HfO8SiSn2 (space group No. 6) | DFT (PBE) | hole mass (harmonic mean over directions): 1.736 m_e